Calculated properties

crystal  symmetry  method  modulus of rigidity [GPa]  modulus of elasticity in tension [GPa]  experiment
Cu8In  I4/mmm  DFT (r2SCAN)  47  126  -
TaSb3O7  P-1  r2SCAN+rVV10  35  89  -
Sc4GeTe3  R3m  r2SCAN+rVV10  44  108  -
Tb(CN2)F  Cmcm  DFT (r2SCAN)  54  136  -
SrGa2S4  Cccm  r2SCAN+rVV10  26  65  -
AlCoFe2  F-43m  DFT (r2SCAN)  62  165  -
ideal beta-cristobalite SiO2  -  DFT (r2SCAN)  57.7  154  SiO2 (amorphous): Young's modulus = 70 GPa (293 K); SiO2 (amorphous, glass): shear modulus = 31 GPa
Th5Ge4Te  Immm  r2SCAN+rVV10  49  125  -